Within HISS, an interstitial O2 molecule in amorphous InGaZnO4 of low density (4.75 g/cm³) (at a site beside a void where it rests at charge 0 as a triplet O2 molecule, with O bonded to Zn at 2.42 Å, and O bonded to no metal, Fermi level at the conduction band minimum, against O2 gas) (remark: a learned potential made the glass; not checked against measurements, and a related check on crystals missed; without dispersion; one site in one model) is found to have an E$_f$ (q = 0) of -0.03 eV, an E$_f$ (q = -1) of -0.87 eV and an E$_f$ (q = -2) of -1.42 eV.